DFT results

1. LuScC₃N₆ [Cm]: HSE06+BSE (remark: doubtful) binding energy Eb of the lowest-energy direct exciton 0.767 eV, lowest dipole-allowed exciton energy 2.717 eV